DFT results

crystal & case & method & remark & ground-state Al partial charge from intrinsic atomic orbitals [e] \\
\hline
epitaxial Al$_{0.25}$Ga$_{0.75}$N on GaN(0001) with no misfit strain relaxation & Al atom (bonded to 4 N at 1.89 to 1.91 Å; 3.9 Å from the defect's centre; 1.6 Å into the Al0.25Ga0.75N from the interface at the Ga face (0001) of GaN) at interstitial H (charge +1; 0.2 Å into the Al0.25Ga0.75N from the interface at the Ga face (0001) of GaN) in a stack & HSE06 hybrid DFT & one small model of the interface; the alloy is an ordered stand-in & 1.08 \\